According to HISS, trigonal GeSi2 (#156) has a calculated energy gap of 1.20 eV.